Simulation summary

DFT (PBEsol) run on Si2CGe (I-42d, no. 122), -1.5% equibiaxial strain in (100) (remark: without LO-TO splitting) finished: highest Γ-point phonon frequency = 727 cm^-1
SevenNet-l3i5 (machine-learned potential) run on GeC (Pnnm, no. 58) (remark: without LO-TO splitting) finished: highest Γ-point phonon frequency = 1009 cm^-1
DFT (PBEsol) run on RbLiTaNbO6 (R3m, no. 160) (remark: without LO-TO splitting) finished: highest Γ-point phonon frequency = 904 cm^-1
PET-OMat-S (machine-learned potential) run on HoFe2Sn2 (I4/mmm, no. 139) (remark: without LO-TO splitting) finished: highest Γ-point phonon frequency = 222 cm^-1